DFT results

| crystal | symmetry | case | theory | remark | result |
|---|---|---|---|---|---|
| tetragonal RaAgSF | P4/nmm | mercury substitutional on silver (Hg_Ag), 1 in every 8 substituted | r2SCAN | - | net magnetic moment of the simulation cell (spin only) 1 μB; largest atomic spin magnetic moment 0.229 μB |
| trigonal Mg₃Zn₅S₅Te₃ | P3m1 | gallium substitutional on zinc (Ga_Zn) (site 5 of 5), 1 in every 15 substituted | r2SCAN+D4 | doubtful: the moment doesn't fit the electron count, so bands are partly filled on this k-mesh | net magnetic moment of the simulation cell (spin only) 0.875 μB; largest atomic spin magnetic moment 0.207 μB |
| Cs3PtH5 | P4/mbm | Au substituting for Pt, 1 in 4 | PBEsol | - | net magnetic moment of the simulation cell (spin only) 0.986 μB; largest atomic spin magnetic moment 0.058 μB |
| monoclinic Mn₂SCl₂ | C2/m | neutral sulfur-on-chlorine antisite (S_Cl), supercell size: 30 atoms | rVV10 | - | net magnetic moment of the simulation cell (spin only) 1 μB; largest atomic spin magnetic moment 4.317 μB |
| rhombohedral CaMnF₆ | R3̄ | neutral manganese-on-calcium antisite (Mn_Ca), supercell size: 32 atoms | PBEsol | - | net magnetic moment of the simulation cell (spin only) 17 μB; largest atomic spin magnetic moment 3.811 μB |
| orthorhombic MgMoO₄ | Cmcm | neutral missing molybdenum atom (v_Mo), supercell size: 36 atoms | r2SCAN | - | net magnetic moment of the simulation cell (spin only) 2 μB; largest atomic spin magnetic moment 0.853 μB |
| AgBC4N4 | P-43m | As substituting for C, 1 in 16 | TASK | - | net magnetic moment of the simulation cell (spin only) 1 μB; largest atomic spin magnetic moment 0.242 μB |
| MnBi2Te4 | P-1 | neutral Bi vacancy (7-fold site), 28-atom cell | optPBE-vdW | not the ground state | net magnetic moment of the simulation cell (spin only) 17 μB; largest atomic spin magnetic moment 4.085 μB |
| MnPt14Pd | P4/mmm | neutral Pt vacancy (site 4 of 5), 32-atom cell | r2SCAN | doubtful | net magnetic moment of the simulation cell (spin only) 10.09 μB |
| cubic HfVF₆ | Fm3̄m | chlorine substitutional on fluorine (Cl_F), x_Cl = 16.7% | mTASK | - | net magnetic moment of the simulation cell (spin only) 3 μB; largest atomic spin magnetic moment 2.834 μB |
| orthorhombic CaZrO3 | Pnma | Au substituting for Zr, 1 in 8 | LDA | doubtful | net magnetic moment of the simulation cell (spin only) 0.332 μB; largest atomic spin magnetic moment 0.120 μB |
| monoclinic Rb₂Ag₄S₃ | C2/m | lead substitutional on silver (Pb_Ag) (8-fold site), x_Pb = 12.5% | r2SCAN+rVV10 | doubtful | net magnetic moment of the simulation cell (spin only) 0.200 μB; largest atomic spin magnetic moment 0.033 μB |
| orthorhombic InGa₄Te₇ | Pmn2₁ | cadmium substitutional on gallium (Cd_Ga) (site 2 of 2), 1 in every 8 substituted | WC | - | net magnetic moment of the simulation cell (spin only) 1 μB; largest atomic spin magnetic moment 0.158 μB |
| tetragonal Mg₇BiTe₈ | P4̄m2 | dopants far apart | MS-B86bl | - | net magnetic moment of the simulation cell (spin only) 2 μB; largest atomic spin magnetic moment 0.293 μB |
| tetragonal In₂SSe₂ | I4₁md | titanium substitutional on indium (Ti_In), 1 in every 12 substituted | optPBE-vdW | - | net magnetic moment of the simulation cell (spin only) 0.999 μB; largest atomic spin magnetic moment 0.735 μB |
| tavorite LiNiSO₄F | - | neutral missing sulfur atom (v_S), supercell size: 32 atoms | BEEF-vdW | - | net magnetic moment of the simulation cell (spin only) 0.000 μB; largest atomic spin magnetic moment 1.686 μB |
| monoclinic Ga₄BNP₄ | Cm | neutral missing phosphorus atom (v_P) (site 1 of 4), supercell size: 30 atoms | PBEsol | - | net magnetic moment of the simulation cell (spin only) 0.993 μB; largest atomic spin magnetic moment 0.152 μB |
| 2H-MoS₂ | P6₃/mmc | cobalt substitutional on molybdenum (Co_Mo), 1 in every 8 substituted | HSE12s | doubtful: the moment doesn't fit the electron count, so bands are partly filled on this k-mesh | net magnetic moment of the simulation cell (spin only) 1.499 μB; largest atomic spin magnetic moment 2.286 μB |
| tetragonal ZnAl₂Se₄ | P4̄2m | gallium substitutional on zinc (Ga_Zn), 1 in every 8 substituted | mBEEF | - | net magnetic moment of the simulation cell (spin only) 0.999 μB; largest atomic spin magnetic moment 0.286 μB |
| pyrite-type SiN₂ | - | selenium substitutional on nitrogen (Se_N), 1 in every 16 substituted | rev-vdW-DF2+SOC | - | net magnetic moment of the simulation cell (spin only) 0.999 μB; largest atomic spin magnetic moment 0.291 μB; highest atom-resolved orbital moment m_L in absolute value 0.000 μB |
| cubic CuBC₄N₄ | P4̄3m | zinc substitutional on nitrogen (Zn_N), 1 in every 16 substituted | LDA | - | net magnetic moment of the simulation cell (spin only) 3 μB; largest atomic spin magnetic moment 1.793 μB |
| orthorhombic ScAlN₂ | Pmc2₁ | neutral missing aluminum atom (v_Al), supercell size: 32 atoms | PBEsol | - | net magnetic moment of the simulation cell (spin only) 1 μB; largest atomic spin magnetic moment 0.247 μB |
| antifluorite Li₆CoO₄ | - | manganese substitutional on lithium (Mn_Li) (site 2 of 2), x_Mn = 4.17% | PBEsol | - | net magnetic moment of the simulation cell (spin only) 16 μB; largest atomic spin magnetic moment 3.421 μB |
| CrPt6In | P4/mmm | neutral C interstitial, 32-atom cell | TM | doubtful | net magnetic moment of the simulation cell (spin only) 10.4 μB |
| corundum-type Ga₂O₃ | - | tantalum substitutional on gallium (Ta_Ga), 1 in every 16 substituted | r2SCAN | doubtful: the moment doesn't fit the electron count, so bands are partly filled on this k-mesh | net magnetic moment of the simulation cell (spin only) 1.482 μB; largest atomic spin magnetic moment 0.730 μB |
| monoclinic FeZrBr₆ | C2/m | tellurium substitutional on bromine (Te_Br) (site 2 of 2), 1 in every 24 substituted | LDA | - | net magnetic moment of the simulation cell (spin only) 0.994 μB |
| 2H-WS₂ | P6₃/mmc | lithium substitutional on tungsten (Li_W), 1 in every 8 substituted | mTASK | doubtful: the moment doesn't fit the electron count, so bands are partly filled on this k-mesh | net magnetic moment of the simulation cell (spin only) 1.431 μB; largest atomic spin magnetic moment 0.278 μB |
| InS | Pnnm | Fe substituting for S, 1 in 16 | r2SCAN+rVV10 | doubtful: it relaxed to a cell whose proportions differ from the given one's by over 8% | net magnetic moment of the simulation cell (spin only) 2 μB; largest atomic spin magnetic moment 2.611 μB |
| orthorhombic YVO₃ | - | phosphorus substitutional on oxygen (P_O) (5-fold site), 1 in every 24 substituted | r2SCAN | - | net magnetic moment of the simulation cell (spin only) 15 μB; largest atomic spin magnetic moment 1.616 μB |
| K6CdTe4 | P63mc | neutral K vacancy (9-fold site), 44-atom cell | SOGGA | doubtful | net magnetic moment of the simulation cell (spin only) 0.491 μB; largest atomic spin magnetic moment 0.036 μB |
| monoclinic K₃NaZn₂Sn₂ | Pm | neutral hydrogen interstitial (Hᵢ), supercell size: 32 atoms | MS-B86bl | doubtful | net magnetic moment of the simulation cell (spin only) 0.249 μB; largest atomic spin magnetic moment 0.011 μB |
| Ga₂TeS | - | zinc substitutional on gallium (Zn_Ga) (next to 1 Ga, 1 S and 2 Te) in a sheet, 1 in every 16 substituted | LDA | doubtful | net magnetic moment of the simulation cell (spin only) 0.425 μB; largest atomic spin magnetic moment 0.038 μB |